Calculated properties

r2SCAN+rVV10 predicts that the hafnium zirconium chloride HfZrCl6 in No. 157 has a density of 3.84 g/cm³, an energy above competing phases of 50 meV/atom and a cohesive energy of 4.64 eV/atom.
r2SCAN predicts that the cesium chromium selenide Cs2CrSe2 in No. 72 has a density of 4.31 g/cm³ and a cohesive energy of 3.09 eV/atom.
r2SCAN predicts that α-AgF2 in Pbca has a density of 5.79 g/cm³, an energy above competing phases of -66 meV/atom and a cohesive energy of 2.87 eV/atom. As measured, AgF2 (Pbca) has a density of 5.942 g/cm³ (orthorhombic).
r2SCAN+rVV10 gives YCuMgS3 in Cmcm a density of 4.23 g/cm³, an energy above competing phases of 54 meV/atom and a cohesive energy of 4.85 eV/atom.